First-principles data

Compound; System; Functional; Remark; Result
amorphous GeS2; reaction Ge-S + H2S → Ge-SH + H-S of one molecule with one Ge-S bond, at one 2.15 Å bond picked for a low transition state, with the attacked Ge bonded to 3 S, and the leaving S to 2 Ge at an angle of 105° to the bond; r2SCAN on r2SCAN+rVV10 geometries; "the same calculation in r2SCAN+rVV10 missed its lab check on reaction energies; a learned potential made the glass; the attacked bond doesn't fully break"; reaction energy ΔE referenced to the isolated molecule and the bare glass, negative if favorable -0.63 eV
the reaction Zr(CH3)2* + H* → Zr(CH3)* + CH4* on Al-terminated D023-ZrAl3(110); -; RPBE//rev-vdW-DF2; this method puts whole depositions too far uphill; reaction energy at infinite separation of the adsorbed species -0.10 eV
OH-covered a-SiO2 with 4.1 OH sites per nm²; "reaction O-H* + (O)2Ta(NMe2)3* → (O)3Ta(NMe2)2* + HNMe2 (later ligand exchange; following O-H* + Ta(NMe2)5 → O-Ta(NMe2)4* + HNMe2 and then O-H* + O-Ta(NMe2)4* → (O)2Ta(NMe2)3* + HNMe2; the grafted Ta is bonded to two O of the surface), A_cell = 1.45 nm²"; r2SCAN+rVV10; "not checked against measurements; one patch of a glass that a learned potential made"; "ΔE_rxn (to separated products) 0.58 eV; ΔE_r to the adsorbed state, before desorption -0.26 eV; volatile by-product desorption energy 0.83 eV"
elementary step N2O* → N2* + O* on CH2CHCH2-covered Rh(111) with 3.0 preadsorbed CH2CHCH2 per nm²; slab cell with a surface area of 1.01 nm²; r2SCAN+rVV10//rev-vdW-DF2; "not checked against measurements; the slab's lower magnetic state isn't used"; reaction energy at infinite separation of the adsorbed species -2.52 eV